Simulation summary

We ran TASK on MoIrCo2 [Amm2] (remark: doubtful) and found that its density of states within about 0.4 eV of the Fermi level is 0.742 states/eV per atom, its spin polarisation near the Fermi level is -22.79 % and its largest spin moment on one atom is 1.512 μB.
When BaSrZr2As4 [P-6m2] (periodic 1/1 multilayer) is calculated with DFT (PBEsol), the density of states within about 0.4 eV of the Fermi level is 0.224 states/eV per atom.
When Mo4AlRuN2 [P-6m2] (periodic 1/1 multilayer) is calculated with rMS-RPBEl, the density of states within about 0.4 eV of the Fermi level is 0.664 states/eV per atom.
When Ga3AsSb2 [F222] is calculated with hybrid DFT (HSE06), the density of states within about 0.4 eV of the Fermi level is 0.328 states/eV per atom.
We ran TM on Zr4IrCu [P4/mmm] and found that its density of states within about 0.4 eV of the Fermi level is 0.781 states/eV per atom.
When beta-NiGa is calculated with WC, the density of states within about 0.4 eV of the Fermi level is 0.463 states/eV per atom.
We ran r²SCAN+rVV10 on Ta2SnMoS6Se2 [Pm] (periodic 1/1 multilayer) and found that its density of states within about 0.4 eV of the Fermi level is 0.370 states/eV per atom.
We ran DFT (r2SCAN) on MnCu [Pmmm] (1 + 1 superlattice) and found that its density of states within about 0.4 eV of the Fermi level is 0.871 states/eV per atom, its spin polarisation near the Fermi level is 0.22 % and its largest spin moment on one atom is 3.171 μB.